- bare Si(100), with buckled dimers (p(2×2)) versus dried amorphous SiO2, with strained, exposed Si and 1.4 free OH per nm², initial uptake of SnCl4 with no inhibitor, precursor at 10 Pa: transition-state theory on HSE06-D3(BJ)//r2SCAN+rVV10 (no better than guessing on published processes) (remark: r2SCAN+rVV10 missed its lab check on sticking probabilities; first steps on ideal surfaces, not a film's selectivity; one patch of a glass that a learned potential made; the slab has a lower form; this approach missed its lab check on selectivity; uptake on bare Si may be too high) log10 of the uptake rate on bare Si over that on dried SiO2 (250 °C) 2.1, log10 of the uptake rate on bare Si over that on dried SiO2 (400 °C) 2.4, log10 of the uptake rate on bare Si over that on dried SiO2 (550 °C) 2.6